Compound  Symmetry  Case  Theory  Result
IrNiSi4  #123  -  r²SCAN  shear modulus 58 GPa; Young's modulus of elasticity 157 GPa
ordered Sr0.5Ca0.5Cu2  #44  -  r²SCAN  mean atomic volume 19.4 Å³ per atom
Ba2AuI3  P21/m  (101) surface  r2SCAN+rVV10  surface energy 0.33 J/m2
CdCu4Tm  #216  -  r²SCAN  crystallographic density Dx 9.97 g/cm^3; decomposition energy ΔEd (compound minus competing phases) -72 meV/atom; DOS(EF) 0.44 per eV per atom
InIrCa4  #2  -  r²SCAN  heat of formation -0.44 eV atom⁻¹
TiCrNaO4  #11  -  PET-OMat corrected by r2SCAN, by classical dynamics  base-10 logarithm of the sodium tracer diffusivity D* (or its upper bound) at 600 K and 2% vacancies on the Na sublattice, by MD using a DFT-corrected machine-learning potential -5.65 cm²/s; log₁₀ of the 600 K Na ionic conductivity σ (Na vacancy fraction 2%, may be an upper limit) -0.89 log₁₀ of S/cm
TlTe2  #58  -  r2SCAN+rVV10  heat of formation -0.08 eV atom⁻¹
CdHgOSe  #29  neutral Cd vacancy  r²SCAN  net magnetic moment of the vacancy supercell relative to the pristine supercell 0.00 Bohr magnetons
CuAg3Zn2  C2/m  (11-2) surface  r²SCAN  surface energy 0.99 J/m2
CsAlW2O8 (cesium aluminum tungstate)  #166  -  r²SCAN  magnetic moment per atom 0.00 μB per atom
TiRbO2  #166  -  LDA  shear modulus 85 GPa; Young's modulus of elasticity 211 GPa
OsWSc  #74  (110) surface  r²SCAN  surface energy 2.69 J/m2